First-principles data

Interstitial C in FeSi-type RuSi (space group P213) was studied in r²SCAN, where its distance from the C atom to its nearest neighbour, Si (charge 0) equals 1.79 Å.